Within r2SCAN, BaLaAu₂ in P2₁/m is found to have a mean atoms-in-molecules (AIM) basin volume for Ba of 28.1 Å3, a mean atoms-in-molecules (AIM) basin volume for La of 25.1 Å3 and a mean atoms-in-molecules (AIM) basin volume for Au of 33.6 Å3.
Within r2SCAN, TlSmW2O8 in C2/c is found to have a mean atoms-in-molecules (AIM) basin volume for Tl of 25.8 Å3, a mean atoms-in-molecules (AIM) basin volume for Sm of 14.9 Å3, a mean atoms-in-molecules (AIM) basin volume for W of 9.2 Å3 and a mean atoms-in-molecules (AIM) basin volume for O of 13.2 Å3.
Within r2SCAN, YbPtAs in P6₃/mmc is found to have a mean atoms-in-molecules (AIM) basin volume for Yb of 15.4 Å3, a mean atoms-in-molecules (AIM) basin volume for Pt of 24.5 Å3 and a mean atoms-in-molecules (AIM) basin volume for As of 21.4 Å3.
RbNa2Sn2Cl7 in Imm2 was studied in r2SCAN+rVV10, where its mean atoms-in-molecules (AIM) basin volume for Rb equals 32.4 Å3, its mean atoms-in-molecules (AIM) basin volume for Na equals 9.4 Å3, its mean atoms-in-molecules (AIM) basin volume for Sn equals 22.1 Å3 and its mean atoms-in-molecules (AIM) basin volume for Cl equals 34.3 Å3.